First-principles data

transition-state theory on optB88-vdW//r2SCAN+rVV10 (no better than guessing on published processes) gives the initial uptake of bis(ethylcyclopentadienyl)ruthenium after the inhibitor CF3COOH (100 Pa; a layer with a one-molecule gap in each cell wherever it stays) on bare TiN(100) versus amorphous Si3N4 with 4.3 NH2 and 4.3 NH per nm² (precursor at 10 Pa) (remark: r2SCAN+rVV10 missed its lab check on sticking probabilities; first steps on ideal surfaces, not a film's selectivity; one patch of a glass that a learned potential made; the slab has a lower form; this approach missed its lab check on selectivity; uptake on Si3N4 may be too high; uptake on TiN(100) may be too low) a log10 of the uptake rate on TiN(100) over that on Si3N4 (150 °C) of -29.9, a log10 of the uptake rate on TiN(100) over that on Si3N4 (250 °C) of -24.1 and a log10 of the uptake rate on TiN(100) over that on Si3N4 (350 °C) of -20.1.